When the (001) surface plane of orthorhombic bismuth manganese trioxide (terminated by 2 O over O) is calculated with r2SCAN, the moment within spheres of topmost atoms (Mn) is 3.23 μB.
When the (111) surface of Na2Ir(OH)6 (P-1) (ending in 3 H over 3 O) is calculated with r²SCAN+rVV10, the moment within spheres of topmost atoms (Ir) is 0.49 μB.
We ran r2SCAN on the (101) surface of RbCaFe4As4 (P4/mmm) (ending in As over As and Fe) and found that its moment within spheres of topmost atoms (Fe) is 2.97 μB.
We ran r2SCAN on the (103) surface plane of EuPd₂P₂ (I4/mmm) (terminated by Pd over P) and found that its moment within spheres of topmost atoms (Eu) is 6.74 μB.
We ran r²SCAN+rVV10 on the (101̄1) surface plane of RbYbS₂ (R3̄m) (terminated by a half-occupied layer of S over a half-occupied layer of Yb, a half-occupied layer of S and Rb) and found that its moment within spheres of topmost atoms (Yb) is 0.71 μB.
When the (110) surface plane of Ag₂FeGeSe₄ (Pmn2₁) (terminated by Fe over Se) is calculated with r2SCAN, the moment within spheres of topmost atoms (Fe) is 3.32 μB.
When the (100) surface of EuF2 (Fm-3m) (ending in half a plane of Eu over 2 F) is calculated with r2SCAN, the moment within spheres of topmost atoms (Eu) is 6.70 μB.
When the (100) surface of TbFeO3 (Pnma) (ending in 2 O over Tb) is calculated with r²SCAN+U (remark: 4f moments left out), the moment within spheres of topmost atoms (Fe) is 3.77 μB.